With DFT (PBEsol), we obtain for KNaSrSn (F-43m) (remark: without LO-TO splitting) a top zone-centre optical mode of 139 cm-1.
Calculations on Eu2Mg2SiGe (Pmc21) with DFT (PBEsol) (remark: without LO-TO splitting) yield a top zone-centre optical mode of 286 cm-1.
With DFT (r2SCAN), we obtain for CaZnOS (calcium zinc oxysulfide) (P6₃mc) (remark: without LO-TO splitting) a top zone-centre optical mode of 621 cm-1.
Calculations on TaNb2N (Cmmm) (on the lattice of TaCr2N) with hybrid DFT (HSE06) (remark: without LO-TO splitting) yield a top zone-centre optical mode of 854 cm-1.